* Mg2InBi [Pmmn, orthorhombic], (100) slab, 13.3 Å film: r²SCAN (remark: doubtful: the cells may differ in a second way, such as a distortion that only some of them made, so their differences needn't come from the stated change) surface energy 0.29 J/m²
* VPdS2 [P-6m2, hexagonal], (11-20) slab, 7.7 Å film: HSE (remark: doubtful: it includes the strain energy of another functional's geometry) surface energy 1.09 J/m²
* Sc4GaGeC2 [P-6m2, hexagonal], (11-20) slab, 8.2 Å film: MACE-MPA-0 (machine-learned potential) surface energy 1.32 J/m²
* La3PAs2 [Immm, orthorhombic], (001) slab, 12.9 Å film: WC (remark: doubtful: it includes the strain energy of another functional's geometry) surface energy 1.21 J/m²
* Sr2CuGaO3S [P4/nmm, tetragonal], (100) slab, 3.8 Å film: GGA-PBEsol surface energy 0.86 J/m²
* Ba2As [I4/mmm], (100) surface, 12.3 Å film: PET-OMAD-S (machine-learned potential) surface energy 0.29 J/m²
* CsK2AsO4 [I-42m, tetragonal], (100) slab, 9.6 Å film: r2SCAN+D3(BJ) surface energy 0.50 J/m²
* ordered Ta0.2Nb0.8Mn [P4/mmm, tetragonal], (101) slab, 5.9 Å film: r2SCAN+SOC (remark: doubtful: it includes the strain energy of another functional's geometry) surface energy 3.43 J/m²
* Cd4AsSe2I [I-42m], (100) surface, 12.4 Å film: PET-OMat-S+D3(BJ) (machine-learned potential) surface energy 0.46 J/m²
* MgCd2STe2 [Imm2, orthorhombic], (010) slab, 19.9 Å film: PET-OMat-S+D3(BJ) (machine-learned potential) surface energy 0.38 J/m²
* NaAlSe2 [I-42d, tetragonal], (110) slab, 4.7 Å film: PBEsol+D3 (remark: doubtful: it includes the strain energy of another functional's geometry) surface energy 0.40 J/m²
* body-centered tetragonal gallium, (001) slab, 11.2 Å film: PET-MAD-S 1.6 (machine-learned potential) surface energy 0.36 J/m²; vs experimental value: Ga (Cmce): mean surface energy 0.77 J/m² (293 K)
* Ti4AuIn3 [P4/mmm, tetragonal], (110) slab, 8.3 Å film: r²SCAN surface energy 1.41 J/m²
* CdZn4S3Te2 [Imm2, orthorhombic], (010) slab, 6.1 Å film: HSE surface energy 0.35 J/m²
* LaPdAgSn2 [P4/nmm, tetragonal], (100) slab, 4.6 Å film: r2SCAN+SOC (remark: doubtful: it includes the strain energy of another functional's geometry) surface energy 0.96 J/m²
* Zr3SnN [Cmcm, orthorhombic], (100) slab, 3.4 Å film: r2SCAN+rVV10 surface energy 1.93 J/m²
* Cs3RbNa2As2 [P3m1, trigonal], (11-20) slab, 10.8 Å film: MS-B86bl (remark: doubtful: it includes the strain energy of another functional's geometry) surface energy 0.18 J/m²
* ScInMnSe3 [Cmcm, orthorhombic], (110) slab, 7.4 Å film: PET-OMat-S (machine-learned potential) (remark: not the ground state) surface energy 0.35 J/m²
* HfVAu4 [P4/mmm], (101) surface, 12.8 Å film: r²SCAN surface energy 1.77 J/m²
* SrNiGe2 [R-3m, rhombohedral], (11-20) slab, 6.0 Å film: r2SCAN+rVV10 surface energy 1.05 J/m²
* Co3Ga2Al2 [R-3m, rhombohedral], (10-11) slab, 10.2 Å film: DFT-LDA (remark: doubtful: it includes the strain energy of another functional's geometry) surface energy 2.25 J/m²
* half-Heusler TiIrAs, (110) slab, 4.2 Å film: HSE (remark: doubtful: it includes the strain energy of another functional's geometry) surface energy 1.93 J/m²
* Hf2RuPdBi2 [I-42d, tetragonal], (010) slab, 4.5 Å film: HISS+SOC (remark: doubtful: it includes the strain energy of another functional's geometry) surface energy 1.31 J/m²
* La2Au2Ga [P4/mbm, tetragonal], (100) slab, 15.7 Å film: HSE (remark: doubtful: it includes the strain energy of another functional's geometry) surface energy 0.99 J/m²
* La2CuSi2 [C2/m, monoclinic], (010) slab, 6.3 Å film: r²SCAN surface energy 1.32 J/m²
* Ba2CuO3 [Immm], (100) surface, 7.5 Å film: r²SCAN surface energy 1.03 J/m²
* Pt4AuCu [P4/mmm, tetragonal], (110) slab, 3.9 Å film: GGA-PBEsol surface energy 2.10 J/m²
* Ca5Pd4Ag [P4/mmm, tetragonal], (101) slab, 3.4 Å film: GGA-PBEsol surface energy 1.03 J/m²
* YCuBi2 [P4/nmm, tetragonal], (100) slab, 4.5 Å film: HSE (remark: doubtful: it includes the strain energy of another functional's geometry) surface energy 0.55 J/m²
* rutile-type molybdenum dioxide, (110) slab, 3.5 Å film: r²SCAN surface energy 1.73 J/m²
* CdGeN2 (cadmium germanium nitride) [I-42d, tetragonal], (110) slab, 8.6 Å film: PET-OMat-S (machine-learned potential) surface energy 1.37 J/m²
* Fe2Ir [C2/m, monoclinic], (110) slab, 5.3 Å film: r²SCAN surface energy 2.75 J/m²